formula, case, theory, remark, "intrinsic coercive field from the maximum slope of the switching path, forward [MV/cm]", backward intrinsic coercive field (maximum-slope estimate from the switching path) [MV/cm]
polar orthorhombic (Pca21) HfO₂ with Al on 6.25% of the cation sites and compensating vacancies on 1.56% of the O sites, "(001) film at -3% biaxial strain, one quasi-random Hf30Al2O63 cell, uniform polarization reversal through the tetragonal structure", r2SCAN+rVV10, this method missed its lab check; real films switch at far lower fields, 15.5, 14.8
"polar orthorhombic HfO₂ (S.G. 29, Pca21), 3.12% O site vacancies, uncompensated", "(111) film at -2% biaxial strain, Hf32O62 cell, uniform polarization reversal with the polar and spacer layers swapping roles", r2SCAN+rVV10, this method missed its lab check; real films switch at far lower fields, 15.9, 11.9
polar orthorhombic (Pca21) Hf₀.₅Zr₀.₅O₂ with Al on 6.25% of the cation sites and compensating vacancies on 1.56% of the O sites, "(001) film at -2% biaxial strain, one quasi-random Hf15Zr15Al2O63 cell, uniform polarization reversal with the polar and spacer layers swapping roles", r2SCAN+rVV10, this method missed its lab check; real films switch at far lower fields, 9.2, 4.1
wurtzite AlN containing 41.7 at.% scandium relative to total cations, "(0001) film at -2% biaxial strain, one quasi-random Al28Sc20N48 cell, uniform polarization reversal through the layered hexagonal structure", r2SCAN+rVV10, this method missed its lab check; real films switch at far lower fields, 26.7, 26.9
wurtzite Al₀.₆₇Sc₀.₃₃N containing 16.7 at.% gallium relative to total cations, "(0001) film at +3% biaxial strain, one quasi-random Al24Sc16Ga8N48 cell, uniform polarization reversal through the layered hexagonal structure", r2SCAN meta-GGA, the same calculation in r2SCAN+rVV10 missed its lab check; real films switch at far lower fields, 13.7, 13.5
"polar orthorhombic (Pca21) HfO2 with Ce on 6.25% of the cation sites, with the dopants filling adjacent cation planes in turn, normal to the polar phase's b axis", "stress-free, Hf30Ce2O64 cell, uniform polarization reversal with oxygen crossing the cation planes, through Pbcm", r2SCAN meta-GGA, the same calculation in r2SCAN+rVV10 missed its lab check; real films switch at far lower fields, 17.7, 17.8
polar orthorhombic (Pca21) ZrO2 with Ce on 6.25% of the cation sites, "(111) film at +2% biaxial strain, one quasi-random Zr30Ce2O64 cell, uniform polarization reversal with oxygen crossing the cation planes, through Pbcm", r2SCAN+rVV10, this method missed its lab check; real films switch at far lower fields, 13.9, 14.2
polar orthorhombic (Pca21) Hf0.5Zr0.5O2 with Ge on 6.25% of the cation sites, "(001) film at -3% biaxial strain, one quasi-random Hf15Zr15Ge2O64 cell, uniform polarization reversal through the tetragonal structure", r2SCAN+rVV10, this method missed its lab check; real films switch at far lower fields, 14.7, 14.7
ZnO (wurtzite), "(0001) film at +2% biaxial strain, uniform polarization reversal through the layered hexagonal structure", r2SCAN+rVV10, this method missed its lab check; real films switch at far lower fields, 19.0, 19.0
"Hf₀.₅Zr₀.₅O₂ doped with 12.5% W (cation-site basis) in the polar orthorhombic Pca2_1 phase, with 6.25% cation vacancies (cation-site basis) as charge compensation", "stress-free, one quasi-random Zr14Hf12W4O64 cell, uniform polarization reversal with oxygen crossing the cation planes, through Pbcm", r2SCAN+rVV10, this method missed its lab check; the polar phase is strongly distorted; real films switch at far lower fields, 19.6, 17.0
polar orthorhombic (Pca21) ZrO2 with Lu on 3.12% of the cation sites and Ta on 3.12% of the cation sites, "stress-free, one quasi-random Zr30LuTaO64 cell, uniform polarization reversal with oxygen crossing the cation planes, through Pbcm", r2SCAN meta-GGA, the same calculation in r2SCAN+rVV10 missed its lab check; real films switch at far lower fields, 14.9, 15.0
polar orthorhombic (Pca21) HfO2 with Ca on 3.12% of the cation sites and compensating vacancies on 1.56% of the O sites, "(001) film at 0% biaxial strain, one quasi-random Hf31CaO63 cell, uniform polarization reversal with oxygen crossing the cation planes, through Pbcm", DFT-LDA, the same calculation in r2SCAN+rVV10 missed its lab check; real films switch at far lower fields, 19.4, 19.3
polar orthorhombic (Pca21) Hf₀.₅Zr₀.₅O₂ with Y on 6.25% of the cation sites and compensating vacancies on 1.56% of the O sites, "(001) film at -2% biaxial strain, one quasi-random Hf15Zr15Y2O63 cell, uniform polarization reversal with the polar and spacer layers swapping roles", DFT (PBEsol), the same calculation in r2SCAN+rVV10 missed its lab check; real films switch at far lower fields, 10.1, 7.5
polar orthorhombic (Pca21) ZrO₂ with In on 6.25% of the cation sites and compensating vacancies on 1.56% of the O sites, "stress-free, one quasi-random Zr30In2O63 cell, uniform polarization reversal with oxygen crossing the cation planes, through Pbcm", r2SCAN+rVV10, this method missed its lab check; real films switch at far lower fields, 16.5, 14.5
polar orthorhombic (Pca21) ZrO2 with Ca on 3.12% of the cation sites and compensating vacancies on 1.56% of the O sites, "(111) film at -2% biaxial strain, one quasi-random Zr31CaO63 cell, uniform polarization reversal with oxygen crossing the cation planes, through Pbcm", DFT (PBEsol), the same calculation in r2SCAN+rVV10 missed its lab check; real films switch at far lower fields, 14.1, 15.4
polar orthorhombic (Pca21) ZrO2 with Y on 6.25% of the cation sites and compensating vacancies on 1.56% of the O sites, "(001) film at 0% biaxial strain, one quasi-random Zr30Y2O63 cell, uniform polarization reversal with the polar and spacer layers swapping roles", DFT (PBEsol), the same calculation in r2SCAN+rVV10 missed its lab check; real films switch at far lower fields, 7.3, 5.2
wurtzite AlN with Mg on 16.7% of the cation sites and Ta on 8.33% of the cation sites, "(0001) film at -1% biaxial strain, one quasi-random Al36Mg8Ta4N48 cell, uniform polarization reversal through the layered hexagonal structure", r2SCAN+rVV10, this method missed its lab check; real films switch at far lower fields, 35.1, 33.6
Ca-Si co-doped wurtzite AlN with 25% Ca and 25% Si on the cation sites, "stress-free, one quasi-random Al24Ca12Si12N48 cell, uniform polarization reversal through the layered hexagonal structure", DFT (PBEsol), the same calculation in r2SCAN+rVV10 missed its lab check; real films switch at far lower fields, 42.9, 31.5
polar orthorhombic (Pca21) Hf0.5Zr0.5O2 with Ga on 18.8% of the cation sites and compensating vacancies on 4.69% of the O sites, "stress-free, one quasi-random Hf13Zr13Ga6O61 cell, uniform polarization reversal with oxygen crossing the cation planes, through Pbcm", r2SCAN+rVV10, this method missed its lab check; real films switch at far lower fields, 15.9, 17.7
wurtzite GaN containing 8.33 at.% yttrium relative to total cations, "(0001) film at +3% biaxial strain, one quasi-random Ga44Y4N48 cell, uniform polarization reversal through the layered hexagonal structure", r2SCAN+rVV10, this method missed its lab check; real films switch at far lower fields, 31.0, 31.0
polar orthorhombic (Pca21) HfO₂ with Co on 9.38% of the cation sites and compensating vacancies on 4.69% of the O sites, "stress-free, one quasi-random Hf29Co3O61 cell, uniform polarization reversal through the tetragonal structure", r2SCAN+rVV10, this method missed its lab check; real films switch at far lower fields, 7.9, 5.3
polar orthorhombic (Pca21) Hf₀.₅Zr₀.₅O₂ with Mg on 3.12% of the cation sites and compensating vacancies on 1.56% of the O sites, "(111) film at +2% biaxial strain, one quasi-random Zr16Hf15MgO63 cell, uniform polarization reversal with the polar and spacer layers swapping roles", r2SCAN+rVV10, this method missed its lab check; another path to the same state is lower; real films switch at far lower fields, 13.3, 11.7
Pca2_1 Hf₀.₅Zr₀.₅O₂:Sc with 6.25% Sc on the cation sublattice and 1.56% compensating plus 1.56% uncompensated V_O on the O sublattice, "stress-free, one quasi-random Hf15Zr15Sc2O62 cell, uniform polarization reversal through the tetragonal structure", r2SCAN+rVV10, this method missed its lab check; real films switch at far lower fields, 11.1, 9.9
wurtzite Al₀.₆₇Sc₀.₃₃N:Ge with 6.25% cation-site substitution and 2.08% of cation sites vacant for charge compensation, "stress-free, one quasi-random Al28Sc16Ge3N48 cell, uniform polarization reversal through the layered hexagonal structure", DFT-LDA, the same calculation in r2SCAN+rVV10 missed its lab check; real films switch at far lower fields, 10.5, 11.3
polar orthorhombic HfO₂ with Si substituting for 6.25% of the cations, "(001) film at -2% biaxial strain, one quasi-random Hf30Si2O64 cell, uniform polarization reversal with oxygen crossing the cation planes, through Pbcm", r2SCAN meta-GGA, the same calculation in r2SCAN+rVV10 missed its lab check; real films switch at far lower fields, 22.1, 22.0
polar Pca2₁ phase of ZrO₂ with 3.12 cat.% Y and 3.12 cat.% Nb, "stress-free, one quasi-random Zr30YNbO64 cell, uniform polarization reversal through the tetragonal structure", r2SCAN meta-GGA, the same calculation in r2SCAN+rVV10 missed its lab check; real films switch at far lower fields, 9.4, 9.3
polar orthorhombic Hf₀.₅Zr₀.₅O₂ with Ti substituting for 6.25% of the cations, "(111) film at -2% biaxial strain, one quasi-random Hf15Zr15Ti2O64 cell, uniform polarization reversal through the tetragonal structure", DFT (PBEsol), the same calculation in r2SCAN+rVV10 missed its lab check; real films switch at far lower fields, 10.7, 10.0
wurtzite Al₀.₆₇Sc₀.₃₃N co-doped with Be on 4.17% of cation sites and O on 4.17% of anion sites, "stress-free, one quasi-random Al30Sc16Be2N46O2 cell, uniform polarization reversal through the layered hexagonal structure", DFT (PBEsol), the same calculation in r2SCAN+rVV10 missed its lab check; real films switch at far lower fields, 8.6, 9.3
polar orthorhombic (Pca21) ZrO₂ with Cd on 6.25% of the cation sites and compensating vacancies on 3.12% of the O sites, "stress-free, one quasi-random Zr30Cd2O62 cell, uniform polarization reversal with the polar and spacer layers swapping roles", DFT (PBEsol), the same calculation in r2SCAN+rVV10 missed its lab check; real films switch at far lower fields, 8.2, 3.4
polar orthorhombic (Pca21) Hf₀.₅Zr₀.₅O₂ with Ga on 6.25% of the cation sites and compensating vacancies on 1.56% of the O sites, "(111) film at 0% biaxial strain, one quasi-random Hf15Zr15Ga2O63 cell, uniform polarization reversal with the polar and spacer layers swapping roles", DFT (PBEsol), the same calculation in r2SCAN+rVV10 missed its lab check; real films switch at far lower fields, 8.1, 6.8
polar orthorhombic (Pca21) ZrO2 with Sr on 3.12% of the cation sites and compensating vacancies on 1.56% of the O sites, "(111) film at -2% biaxial strain, one quasi-random Zr31SrO63 cell, uniform polarization reversal with oxygen crossing the cation planes, through Pbcm", r2SCAN+rVV10, this method missed its lab check; real films switch at far lower fields, 13.4, 15.0
polar Pca2₁ phase of HfO₂ with 6.25 cat.% La and 3.12 cat.% Mo, "stress-free, one quasi-random Hf29La2MoO64 cell, uniform polarization reversal through the tetragonal structure", r2SCAN+rVV10, this method missed its lab check; real films switch at far lower fields, 11.4, 13.6